DFT results

We ran PET-OMAD-S+D3(BJ) (machine-learned potential) on InHF2 (#123) (-1.6% isotropic strain within the (001) plane) and found that its E(ε) − E(0) is 7.062 meV/atom and its average in-plane stress (tensile positive) is -4.548 GPa.
When a 2D form of SnZrSe2Te2 is calculated with PBEsol (remark: doubtful), the density of states N(E) averaged over approximately E_F ± 0.2 eV is 0.252 states/eV per atom.